Simulation summary

In at an Ni site in a-Ni₅₀Ta₅₀, mean over sites by r²SCAN (remark: this method missed its lab check; a learned potential made the glass; some hops end in hardly any well; only 1 site gave a value; sites were chosen for an easy hop of the host's atom) -> relative activation energy for vacancy hopping vs Ni (barrier difference less binding) 0.58 eV